compound & system & method & remark & result \\
\hline
P-4m2 InGaSb2(100) [zincblende (110)] on I-42d AgInS2(101) & - & r²SCAN+rVV10 & - & work of separation 0.75 J/m²; shortest distance across 2.55 Å; interface dipole -0.85 eV \\
Sb-on-Ge or Sb-on-Si substitutional defect at the interface of SiO$_{2}$ on (001) Si$_{0.75}$Ge$_{0.25}$ & 1.66×10¹⁴/cm² & r²SCAN & energies inside the oxide are probably several eV too high; an idealized interface; this method failed its lab check & energy relative to the main interface site (in place of Si, in the interior of SiO2) 5.24 eV; energy relative to the main interface site (in place of O, in the interior of SiO2) 0.71 eV \\
largely disordered Pd$_{3}$La/a-ZrO$_{2}$ stack, interfacial oxygen 2 nm⁻² & - & r²SCAN with HSE06 band edges & a learned potential made the glass; doubtful & hole barrier 3.897 eV \\
tetragonal Li$_{2}$CN$_{2}$(101) deposited on cubic GaAs(110) & - & r²SCAN+rVV10 & - & work of separation 0.33 J/m²; shortest distance across 2.03 Å; interface dipole -1.36 eV \\